Calculated properties

compound & symmetry & case & functional & remark & result \\
\hline
TaNiP & P6$_{3}$/mmc & on the lattice of HfNiP & SCAN & - & density of states within about 0.2 eV of the Fermi energy 0.293 states/eV per atom; highest spin moment of any atom 0.000 μ_B \\
Hf4AlN2Te & P-6m2 & - & AM05 & - & density of states within about 0.2 eV of the Fermi energy 0.403 states/eV per atom \\
La$_{2}$SnN & R-3m & - & r2SCAN+D3(BJ) & - & density of states within about 0.2 eV of the Fermi energy 0.367 states/eV per atom; ⟨v$_{F}$⟩ 5.020 10⁵ m/s \\
CdAg$_{5}$ & P4/mmm & - & LDA & - & density of states within about 0.2 eV of the Fermi energy 0.278 states/eV per atom \\
elemental selenium & C2/m & at 1 GPa & HSE06+D3(BJ) & doubtful: it relaxed to a cell whose proportions differ from the given one's by over 8% & density of states within about 0.2 eV of the Fermi energy 0.410 states/eV per atom; ⟨v$_{F}$⟩ 8.617 10⁵ m/s \\
Ti$_{2}$TaMo$_{3}$ & Cmm2 & - & WC & - & density of states within about 0.2 eV of the Fermi energy 1.233 states/eV per atom \\
TiMoPtAl & Pmmm & - & vdW-DF3-opt1 & - & density of states within about 0.2 eV of the Fermi energy 0.851 states/eV per atom; ⟨v$_{F}$⟩ 3.134 10⁵ m/s \\
MgYSn$_{2}$ & P4/mmm & +2.25% shear strain between [001] and [110] & rMS-RPBEl & - & density of states within about 0.2 eV of the Fermi energy 0.460 states/eV per atom; ⟨v$_{F}$⟩ 7.161 10⁵ m/s; strain-induced change in total energy 1.178 meV per atom; shear stress 0.656 GPa \\
Pd2CuSn2 & P-3m1 & - & PBEsol & - & density of states within about 0.2 eV of the Fermi energy 0.288 states/eV per atom; arithmetic mean of the Voigt and Reuss shear moduli 33.21 GPa; Hill-averaged Young's modulus 90.97 GPa; elastic modulus C$_{11}$ 153.2 GPa; elastic modulus C$_{12}$ 104.0 GPa; elastic modulus C$_{13}$ 82.58 GPa \\
Cu$_{2}$HgO$_{3}$ & R-3m & - & PBEsol & - & density of states within about 0.2 eV of the Fermi energy 0.653 states/eV per atom; arithmetic mean of the Voigt and Reuss shear moduli 15.39 GPa; Hill-averaged Young's modulus 44.67 GPa; elastic modulus C$_{11}$ 166.6 GPa; elastic modulus C$_{12}$ 127.9 GPa; elastic modulus C$_{13}$ 134.7 GPa \\
TiGaTa2C4 & #10 & - & vdW-DF2 & - & density of states within about 0.2 eV of the Fermi energy 0.260 states/eV per atom \\
TiV3 & P4/mmm & - & PBEsol & - & density of states within about 0.2 eV of the Fermi energy 1.953 states/eV per atom; ⟨v$_{F}$⟩ 3.110 10⁵ m/s \\
KBaAgVSe$_{4}$ & I-4 & - & vdW-DF-cx & - & density of states within about 0.2 eV of the Fermi energy 0.455 states/eV per atom; spin polarisation near the Fermi level 99.98 %; highest spin moment of any atom 1.045 μ_B \\
LaRu2Ge2 & I4/mmm & on the lattice of LaCo2Ge2 & PBEsol & - & density of states within about 0.2 eV of the Fermi energy 0.584 states/eV per atom \\
YSn$_{2}$N$_{3}$ & I4/mmm & - & rev-vdW-DF2 & - & density of states within about 0.2 eV of the Fermi energy 0.290 states/eV per atom \\
Ti$_{2}$PdPtZn$_{2}$In$_{2}$ & P-4m2 & - & HSE06 & - & density of states within about 0.2 eV of the Fermi energy 0.363 states/eV per atom \\
Mg$_{2}$TeH$_{2}$ & I4/mmm & - & HSE06 & - & density of states within about 0.2 eV of the Fermi energy 0.091 states/eV per atom \\
Pb4Si3C & P3m1 & - & MS2 & - & density of states within about 0.2 eV of the Fermi energy 0.236 states/eV per atom \\
Fe$_{5}$SiAs & P4/mmm & -1% biaxial strain in the (001) plane & PBEsol & - & density of states within about 0.2 eV of the Fermi energy 1.097 states/eV per atom; spin polarisation near the Fermi level -68.81 %; highest spin moment of any atom 2.224 μ_B; strain-induced change in total energy 0.624 meV per atom; direction-averaged in-plane stress σ$_{ip}$ (positive for tension) -0.625 GPa \\
MoAlO$_{4}$ & Cmmm & - & HSE06 & - & density of states within about 0.2 eV of the Fermi energy 0.062 states/eV per atom \\
SrIrGe$_{2}$ & R-3m & - & r2SCAN & - & density of states within about 0.2 eV of the Fermi energy 0.550 states/eV per atom; ⟨v$_{F}$⟩ 4.288 10⁵ m/s; Drude plasma energy ħω_p averaged over directions 4.021 eV; free-carrier plasma energy in the ab plane 4.787 eV; unscreened plasma frequency along c 1.631 eV; ρ$_{0λ}$ averaged over transport directions 16.52 10⁻¹⁶ Ω m² \\
Mo$_{4}$N$_{3}$ & I4/mmm & - & GAM & - & density of states within about 0.2 eV of the Fermi energy 0.960 states/eV per atom \\
IrAgSn$_{4}$ & P4/mmm & - & LDA & - & density of states within about 0.2 eV of the Fermi energy 0.428 states/eV per atom \\
PbAgBi & P63mc & - & HISS & - & density of states within about 0.2 eV of the Fermi energy 0.187 states/eV per atom; arithmetic mean of the Voigt and Reuss shear moduli 15.70 GPa; Hill-averaged Young's modulus 42.41 GPa; elastic modulus C$_{11}$ 73.53 GPa; elastic modulus C$_{12}$ 49.34 GPa; elastic modulus C$_{13}$ 36.45 GPa \\
Hf4NiGa & I422 & - & PBEsol & doubtful: the average over energy may be far from the value at the Fermi level itself, and can even change the other way & density of states within about 0.2 eV of the Fermi energy 1.048 states/eV per atom \\
HfTiZn & P4/nmm & - & r2SCAN & - & density of states within about 0.2 eV of the Fermi energy 0.810 states/eV per atom \\
Zr2Al & I4/mmm & on the lattice of Ti2Al & HSE06 & - & density of states within about 0.2 eV of the Fermi energy 0.476 states/eV per atom; ⟨v$_{F}$⟩ 5.781 10⁵ m/s \\
Sn4Si3C & P3m1 & +0.75% biaxial strain in the (0001) plane & LDA & - & density of states within about 0.2 eV of the Fermi energy 0.143 states/eV per atom \\
Sr$_{2}$CaZn$_{3}$ & P4/mmm & - & PBEsol & - & density of states within about 0.2 eV of the Fermi energy 0.684 states/eV per atom; Drude plasma energy ħω_p averaged over directions 4.750 eV; free-carrier plasma energy in the ab plane 4.959 eV; unscreened plasma frequency along c 4.303 eV; ρ$_{0λ}$ averaged over transport directions 14.66 10⁻¹⁶ Ω m²; basal-plane ρλ 13.04 10⁻¹⁶ Ω m² \\
WMoIrCu & Pmmm & - & LDA & - & density of states within about 0.2 eV of the Fermi energy 0.866 states/eV per atom; ⟨v$_{F}$⟩ 3.980 10⁵ m/s \\
V3Fe & Pm-3n & -1.5% biaxial strain in the (001) plane & TM & - & density of states within about 0.2 eV of the Fermi energy 0.788 states/eV per atom; strain-induced change in total energy 7.805 meV per atom; direction-averaged in-plane stress σ$_{ip}$ (positive for tension) -7.234 GPa \\
IrAl$_{5}$ & Pmmm & +2.4% biaxial strain in the (010) plane & HISS & - & density of states within about 0.2 eV of the Fermi energy 0.298 states/eV per atom; strain-induced change in total energy 11.11 meV per atom; direction-averaged in-plane stress σ$_{ip}$ (positive for tension) 5.050 GPa \\